| Crystal | Space group | Case | Method | Remark | Result |
|---|---|---|---|---|---|
| titanium niobium aluminum carbide TiNbAlC | P-6m2 | +2% [0001] uniaxial strain | GGA-PBEsol | - | calculated band gap 0.00 eV |
| SnCd4SeTe4 | R3m | - | GGA-PBEsol | - | formation energy -0.31 eV per atom |
| vanadium tungsten molybdenum sulfide V2WMoS8 | Pmm2 | biaxially strained by +3% in the (010) plane | optB88-vdW | doubtful | density of states within about 0.4 eV of the Fermi level 0.463 states/eV per atom |
| Ga4P3As | Pm | - | DFT-LDA | doubtful: it includes the strain energy of another functional's geometry | formation energy -0.36 eV per atom |
| HfTaNbTiO8 | Cmm2 | - | BLYP | doubtful: it includes the strain energy of another functional's geometry | formation energy -3.14 eV per atom |
| niobium tantalum silicide NbTa3Si4 | Pmm2 | - | DFT-LDA | - | formation energy -0.35 eV per atom |
| barium zinc selenide BaZnSe2 | P3m1 | - | HSE06@PBE | - | calculated band gap 1.33 eV |
| PZT 50/50 (Pb2ZrTiO6) | P4mm | biaxially strained by -3% in the (100) plane | rev-vdW-DF2 | doubtful | mean electron effective mass 0.40 electron masses |
| CdGeSb4P2 | P-6m2 | 3 GPa | GGA-PBEsol | - | calculated band gap 0.00 eV |
| cubic double perovskite ScPb2TaO6 | - | - | HSEsol | - | calculated band gap 3.98 eV |
| cadmium tetraphosphide (CdP4) | P2_1/c | [001] axis strained by +2.25%, remaining dimensions unchanged | GGA-PBEsol | - | energy relative to the unstrained cell 3.626 meV/atom; uniaxial stress, positive in tension 2.630 GPa |
| barium manganese mercury sulfide Ba2MnHgS4 | P4/mmm | sheared by +1.5% between the [100] and [001] axes | revPBE | - | net magnetic moment 0.53 μB per atom |
| CSi5 | P3m1 | - | rSCAN | - | volume 16.7 Å³ per atom |
| TaMo3S5Se3 | P3m1 | - | DFT-LDA | doubtful | net magnetic moment 0.00 μB per atom |
| In4GaAlAs6 | P3m1 | - | PET-OMAD-S (machine-learned potential) | - | shear modulus (Hill average) 27.26 GPa; Young's modulus (Hill average) 70.40 GPa; elastic constant C11 98.05 GPa; elastic constant C12 37.80 GPa; elastic constant C13 31.49 GPa; elastic constant C33 107.9 GPa |
| Ag2FeGeTe4 | I-42m | - | PET-OMat-S (machine-learned potential) | not the ground state | lowest optical phonon at the zone centre (negative if imaginary) -51.97 cm⁻¹ |
| tungsten hafnium sulfide W3HfS8 | P-6m2 | - | r2SCAN+rVV10 | - | calculated band gap 0.00 eV |
| rock-salt scandium phosphide | Fm-3m | - | PET-OMat-S (machine-learned potential) | - | bulk modulus 91 GPa |
| CrFe4 intermetallic | C2/m | - | MACE-MPA-0 (machine-learned potential) | - | shear modulus (Hill average) 89.28 GPa; Young's modulus (Hill average) 231.0 GPa |
| scandium monotelluride (ScTe) | Fm-3m | - | GGA-PBE | doubtful: it includes the strain energy of another functional's geometry | energy relative to the NiAs type structure 71.56 meV/atom |
| HfSn2GeO8 | Cm | - | HSE06@PBE | - | calculated band gap 3.46 eV |
| HfZr3O8 | C2/m | -4.5% uniaxial strain along [010], other dimensions held | PBE0@PBE | - | calculated band gap 6.33 eV |
| InAlBi2 intermetallic | P3m1 | - | GGA-PBE | - | shear modulus (Hill average) 16.64 GPa; Young's modulus (Hill average) 42.96 GPa; elastic constant C11 57.55 GPa; elastic constant C12 25.82 GPa; elastic constant C13 17.75 GPa; elastic constant C33 69.75 GPa |
| HfZrO4 | P-4m2 | - | GGA-PBE | - | calculated smallest direct gap 4.376 eV |